Computed values

Si, Pt(Si)-Liᵢ, total magnetization (μB): 1 for q = 0, 2 for q = -1 / HSE06 hybrid DFT (remark: the spin is unsure) / (−/0) level relative to the valence band maximum: 0.91 eV / (−/0) level's depth below the conduction band minimum: 0.23 eV
α-As₂Se₃, Alᵢ center / DD-RSH-CAM (remark: a lower state may be missing; this method missed its lab check) / (−/+) level relative to the valence band maximum: 1.33 eV / (−/+) level's depth below the conduction band minimum: 0.82 eV
cubic CaF₂, Zr(Ca) center / DD-RSH-CAM (remark: less sure for a partly filled d or f shell; the host's gap may be too wide) / (2−/0) level relative to the valence band maximum: 12.10 eV / (2−/0) level's depth below the conduction band minimum: 1.24 eV
monoclinic ZrO₂ (P2₁/c, No. 14), Cl(O)-Nb(Zr), most stable configuration of each charge state / DD-r2SCAN (remark: not checked against measurements) / (−/0) level relative to the valence band maximum: 5.59 eV / linear pressure coefficient of ε(0/-1) − E_VBM: 25 meV/GPa / pressure coefficient of the energy separation from the (0/-1) level up to the CBM: -23 meV/GPa
interstitial Au atom in amorphous hydrogenated silicon carbonitride, a-SiCN:H, containing 39 at.% H, mean of per-cell minimum-energy sites / DD-PBE0 on r2SCAN geometries (remark: not checked against measurements; the glass is a bond-switching model) / (−/+) level relative to the valence band maximum: 2.61 eV
Si adatom defect on a suspended 1T-PtSe₂ monolayer / dielectric-dependent range-separated hybrid r2SCAN (remark: the same atoms are lower as another defect; such values missed their lab check) / (+/2+) level relative to the valence band maximum: -0.14 eV / (+/2+) level's depth below the conduction band minimum: 2.61 eV / (+2/+1) charge transition level relative to the vacuum level: -6.58 eV / (0/+) level relative to the valence band maximum: 0.28 eV / (0/+) level's depth below the conduction band minimum: 2.19 eV / (+1/0) charge transition level relative to the vacuum level: -6.16 eV
HfZrO₄ (Pc, No. 7), C(O)-C(O), chemically ordered alloy, most stable configuration at every charge state / HSE06 hybrid DFT (remark: its two charges lie on unlike sites or axes; not checked against measurements) / (0/2+) level relative to the valence band maximum: 3.39 eV / linear pressure coefficient of ε(+2/0) − E_VBM: 0 meV/GPa / pressure coefficient of the energy separation from the (+2/0) level up to the CBM: 11 meV/GPa
AlN, Be(Al)-Hf(Al), most stable configuration of each charge state / DD-r2SCAN (remark: its two charges lie on unlike sites or axes; not checked against measurements) / (0/+) level relative to the valence band maximum: 0.98 eV / linear pressure coefficient of ε(+1/0) − E_VBM: -20 meV/GPa / pressure coefficient of the energy separation from the (+1/0) level up to the CBM: 64 meV/GPa
3C-SiC (F-43m), Al on Si's site next to B on C's site, in its lowest form at each charge / DD-r2SCAN (remark: the pair may not be bound; not checked against measurements) / (2−/−) level relative to the valence band maximum: 2.24 eV / linear pressure coefficient of ε(-1/-2) − E_VBM: 5 meV/GPa / pressure coefficient of the energy separation from the (-1/-2) level up to the CBM: -7 meV/GPa
α-TeO₂ (P4₁2₁2, No. 92), Ba(Te) center / HSE06 hybrid DFT (remark: the host's gap may be too narrow) / (2−/0) level relative to the valence band maximum: 1.30 eV / (2−/0) level's depth below the conduction band minimum: 2.89 eV
tetragonal SrTiO₃ (I4/mcm, No. 140), Ag(Ti) center, total magnetization (μB): 1 for q = -2, 0 for q = -3 / HSE06 hybrid DFT (remark: depends on the cell's size; may include a distortion of the host itself) / (3−/2−) level relative to the valence band maximum: 2.16 eV / (3−/2−) level's depth below the conduction band minimum: 1.20 eV
InAl₃P₄ (P4̄3m, No. 215), Nb(Al) center, chemically ordered alloy / HSE06 hybrid DFT (remark: less sure for a partly filled d or f shell; a charge may not be stable; the host's gap may be too narrow) / (+/2+) level relative to the valence band maximum: 0.25 eV / (+/2+) level's depth below the conduction band minimum: 2.15 eV / (−/0) level relative to the valence band maximum: 2.31 eV / (−/0) level's depth below the conduction band minimum: 0.09 eV
GaN, Al(Ga)-V(Ga), total magnetization (μB): 1 for q = -2, 0 for q = -3 / HISS (remark: this method missed its lab check) / (3−/2−) level relative to the valence band maximum: 2.64 eV / (3−/2−) level's depth below the conduction band minimum: 1.42 eV
beta-Si₃N₄ (P6₃/m, No. 176), Al(Si)-Si(N), 3-fold Si-coordinated N site, mean distance 1.73 Å, total magnetic moment 1 μB for q = +1 and 0 μB for q = 0 / r2SCAN meta-GGA (remark: one charge is never the lowest (negative U); the pair isn't bound at some charges; this method missed its lab check) / (0/+) level relative to the valence band maximum: 1.22 eV / (0/+) level's depth below the conduction band minimum: 3.77 eV
W_Te in free-standing monolayer 2H-MoTe₂ / dielectric-dependent range-separated hybrid r2SCAN (remark: such values missed their lab check) / (−/0) level relative to the valence band maximum: 1.24 eV / (−/0) level's depth below the conduction band minimum: 0.67 eV / (0/-1) charge transition level relative to the vacuum level: -4.16 eV
ZrSiO4 (I41/amd), Ga on Si's site / r2SCAN with HSE06 band edges + a polaron self-interaction correction (remark: the host's gap may be too narrow; this method missed its lab check) / (−/0) level relative to the valence band maximum: 1.06 eV / (−/0) level's depth below the conduction band minimum: 5.39 eV
galena (PbS), Y(Pb) center / DD-RSH-CAM + a hydrogenic model with r2SCAN's band mass (remark: spin-orbit coupling matters here, and is left out; this method missed its lab check) / (0/+) level relative to the valence band maximum: 0.59 eV / (0/+) level's depth below the conduction band minimum: 0.00 eV
Ge₄Se₃S (P1̄, No. 2), Sn(Se) center, ordered compound, not a random alloy, Wyckoff site 2i, 3 × Ge at d_avg = 2.57 Å / r2SCAN+rVV10 with HSE06 band edges (remark: a charge may not be stable; a lower state may be missing) / (−/0) level relative to the valence band maximum: 0.75 eV / (−/0) level's depth below the conduction band minimum: 0.71 eV / (2−/−) level relative to the valence band maximum: 0.87 eV / (2−/−) level's depth below the conduction band minimum: 0.59 eV
monoclinic HfO2 (P21/c), Nb on Hf's site next to interstitial H, in its lowest form at each charge / DD-r2SCAN (remark: not checked against measurements) / (−/0) level relative to the valence band maximum: 4.67 eV / linear pressure coefficient of ε(0/-1) − E_VBM: 26 meV/GPa / pressure coefficient of the energy separation from the (0/-1) level up to the CBM: -18 meV/GPa
In adatom defect on a suspended 1T-PtS₂ monolayer / dielectric-dependent range-separated hybrid r2SCAN (remark: depends on the cell's size; the defect holds the carrier little better than the perfect sheet does; a charge is only barely stable; such values missed their lab check) / (−/0) level relative to the valence band maximum: 2.99 eV / (−/0) level's depth below the conduction band minimum: 0.17 eV / (0/-1) charge transition level relative to the vacuum level: -4.28 eV
monoclinic Ga₂O₃, C(O)-V(O), 3-fold Ga-coordinated O site (mean distance 1.91 Å) and 4-fold Ga-coordinated O site (mean distance 2.01 Å), total magnetic moment 0 μB for q = +2 and 1 μB for q = +1, metastable configuration for q = +2 / r2SCAN meta-GGA (remark: one charge is never the lowest (negative U); this method missed its lab check) / (+/2+) level relative to the valence band maximum: 0.90 eV / (+/2+) level's depth below the conduction band minimum: 2.12 eV
GaP, Bi(Ga) center / r2SCAN with HSE06 band edges (remark: spin-orbit coupling matters here, and is left out) / (+/2+) level relative to the valence band maximum: 0.38 eV / (+/2+) level's depth below the conduction band minimum: 1.88 eV / (0/+) level relative to the valence band maximum: 1.02 eV / (0/+) level's depth below the conduction band minimum: 1.24 eV
GaAl₃P₄ (P4̄3m, No. 215), Ni(Al) center, chemically ordered alloy / r2SCAN with HSE06 band edges (remark: less sure for a partly filled d or f shell; a charge may not be stable; this method missed its lab check) / (2−/−) level relative to the valence band maximum: 2.11 eV / (2−/−) level's depth below the conduction band minimum: 0.19 eV
cuprite (Cu₂O), Ir(Cu) center / HSE06 hybrid DFT (remark: spin-orbit coupling matters here, and is left out; less sure for a partly filled d or f shell) / (0/+) level relative to the valence band maximum: 0.45 eV / (0/+) level's depth below the conduction band minimum: 1.58 eV / (−/0) level relative to the valence band maximum: 1.44 eV / (−/0) level's depth below the conduction band minimum: 0.59 eV
interstitially incorporated Ir in amorphous Ga₂O₃, mean of per-cell minimum-energy sites / HSE06 on r2SCAN geometries (remark: not checked against measurements; a learned potential made the glass) / (+/3+) level relative to the valence band maximum: 2.43 eV
MgAl₂O₄ spinel, Coᵢ center / r2SCAN with HSE06 band edges (remark: a lower state may be missing; less sure for a partly filled d or f shell; the host's gap may be too narrow) / (+/2+) level relative to the valence band maximum: 3.81 eV / (+/2+) level's depth below the conduction band minimum: 3.37 eV / (0/+) level relative to the valence band maximum: 6.04 eV / (0/+) level's depth below the conduction band minimum: 1.14 eV / (−/0) level relative to the valence band maximum: 6.60 eV / (−/0) level's depth below the conduction band minimum: 0.58 eV
cubic La₂O₃, Nᵢ center / r2SCAN with HSE06 band edges (remark: a lower state may be missing; r2SCAN misplaces the host's 4f levels; the host's gap may be too narrow) / (3−/−) level relative to the valence band maximum: 3.05 eV / (3−/−) level's depth below the conduction band minimum: 1.87 eV
BN (F-43m), Be on B's site next to Be on B's site, in its lowest form at each charge / DD-r2SCAN (remark: the spin is unsure; not checked against measurements) / (−/0) level relative to the valence band maximum: 0.40 eV / linear pressure coefficient of ε(0/-1) − E_VBM: 0 meV/GPa / pressure coefficient of the energy separation from the (0/-1) level up to the CBM: 3 meV/GPa
Y₃Al₅O₁₂ garnet, Liᵢ center / DD-RSH-CAM (remark: a lower state may be missing; the host's gap may be too wide; this method missed its lab check) / (0/+) level relative to the valence band maximum: 7.32 eV / (0/+) level's depth below the conduction band minimum: 0.76 eV
InAlP₂ (P4̄m2, No. 115), Re(Al) center / HSE06 hybrid DFT (remark: spin-orbit coupling matters here, and is left out; less sure for a partly filled d or f shell; a charge may not be stable) / (+/2+) level relative to the valence band maximum: 0.20 eV / (+/2+) level's depth below the conduction band minimum: 2.07 eV
ferroelectric LiNbO3 (R3c), Ni on Nb's site / r2SCAN with HSE06 band edges (remark: less sure for a partly filled d or f shell; the host's gap is unsure; this method missed its lab check) / (+/2+) level relative to the valence band maximum: 1.33 eV / (+/2+) level's depth below the conduction band minimum: 3.70 eV / (−/+) level relative to the valence band maximum: 1.58 eV / (−/+) level's depth below the conduction band minimum: 3.45 eV
zinc-blende ZnS, Cu(Zn) center, total magnetization (μB): 1 for q = 0, 0 for q = -1 / DD-r2SCAN / (−/0) level relative to the valence band maximum: 1.34 eV / (−/0) level's depth below the conduction band minimum: 2.60 eV; vs observed: ZnS (zinc blende, F-43m): defect level above the valence band = 1.2 eV (for Cu, acceptor)